Computed values

According to SevenNet-0 (machine-learned potential), O₄TeTl₂ (space group I4/mmm, No. 139) (remark: doubtful: it relaxed to a cell whose proportions differ from the given one's by over 8%) has a lowest optical phonon at the zone centre (negative if imaginary) of 28.94 cm⁻¹. According to PET-MAD-S 1.6 (machine-learned potential), Hf4ZrC4 (space group I4/m) has a lowest optical phonon at the zone centre (negative if imaginary) of 134.9 cm⁻¹. According to MACE-MPA-0 (machine-learned potential), MnNiP₂Y (space group I4̄m2, No. 119) has a lowest optical phonon at the zone centre (negative if imaginary) of 125.9 cm⁻¹. At the rVV10 level, C₂H₃P₅O₂ (space group P2₁2₁2₁, No. 19) shows a lowest optical phonon at the zone centre (negative if imaginary) of 16.06 cm⁻¹. According to DFT-LDA, Si2H2Cl4 (space group P21/c) (at 4 GPa) has a lowest optical phonon at the zone centre (negative if imaginary) of 55.63 cm⁻¹. At the PET-OMat-S (machine-learned potential) level, IrMn₄RhSi₂ (space group P4̄m2, No. 115) shows a lowest optical phonon at the zone centre (negative if imaginary) of 114.7 cm⁻¹. According to PET-OMat-S (machine-learned potential), GeO₄Zr (space group P4̄m2, No. 115) has a lowest optical phonon at the zone centre (negative if imaginary) of -36.65 cm⁻¹. According to SevenNet-0 (machine-learned potential), TiPtNiHg (space group I-4m2) (remark: doubtful: it relaxed to a cell whose proportions differ from the given one's by over 8%) has a lowest optical phonon at the zone centre (negative if imaginary) of 94.70 cm⁻¹. According to GGA-PBEsol, Ni8N (space group Fm-3m) has a lowest optical phonon at the zone centre (negative if imaginary) of 111.5 cm⁻¹. According to GGA-PBEsol, wurtzite CdTe (space group P6₃mc, No. 186) has a lowest optical phonon at the zone centre (negative if imaginary) of 26.89 cm⁻¹. At the GGA-PBEsol level, Pb4HgSeTe4 (space group I4/mmm) shows a lowest optical phonon at the zone centre (negative if imaginary) of -54.86 cm⁻¹, a reflectance at 589 nm of 65.87 %, an extinction coefficient at 589 nm of 4.734, a refractive index at 193 nm of 1.406 and an extinction coefficient at 193 nm of 1.597. At the PET-OMat-S+D3(BJ) (machine-learned potential) level, Al₃Ga₃InSb₇ (space group R3m, No. 160) shows a lowest optical phonon at the zone centre (negative if imaginary) of 24.16 cm⁻¹. According to SevenNet-l3i5 (machine-learned potential), Hg2CuTi-type CuMn₂Si has a lowest optical phonon at the zone centre (negative if imaginary) of 121.1 cm⁻¹. According to r²SCAN, beta-brass (CuZn) (space group Pm-3m) (+1.5% biaxial strain in the (111) plane) has a lowest optical phonon at the zone centre (negative if imaginary) of 189.3 cm⁻¹. At the GGA-PBEsol level, Ga₃Ru₇ (space group C2/m, No. 12) shows a lowest optical phonon at the zone centre (negative if imaginary) of -46.71 cm⁻¹. At the PET-OMat-S (machine-learned potential) level, RhSi₂Zn (space group Pmmn, No. 59) shows a lowest optical phonon at the zone centre (negative if imaginary) of 73.72 cm⁻¹. According to GGA-PBEsol, Pb3S2Te (space group Immm) has a lowest optical phonon at the zone centre (negative if imaginary) of -34.18 cm⁻¹. According to MACE-MPA-0 (machine-learned potential), ordered Mg₀.₅Cd₀.₅Hg₂P₂ (space group C2/m, No. 12) has a lowest optical phonon at the zone centre (negative if imaginary) of -44.47 cm⁻¹. At the r²SCAN level, B₂Fe₂Pt (space group P4/mbm, No. 127) (remark: doubtful) shows a lowest optical phonon at the zone centre (negative if imaginary) of 80.91 cm⁻¹. According to r²SCAN, CrFe5Pd (space group R3m) (remark: doubtful) has a lowest optical phonon at the zone centre (negative if imaginary) of 16.27 cm⁻¹. At the SevenNet-0 (machine-learned potential) level, Cs2RhCl5 (space group P4/mmm) shows a lowest optical phonon at the zone centre (negative if imaginary) of 35.82 cm⁻¹. At the DFT-LDA level, GeHfIrMn (space group F4̄3m, No. 216) shows a lowest optical phonon at the zone centre (negative if imaginary) of 173.5 cm⁻¹. At the SevenNet-l3i5 (machine-learned potential) level, Fe2Co4AlZn (space group P4/nmm) shows a lowest optical phonon at the zone centre (negative if imaginary) of 86.30 cm⁻¹. At the EAM (force field) level, Ag3Cu (space group Pmmn) shows a lowest optical phonon at the zone centre (negative if imaginary) of 73.60 cm⁻¹.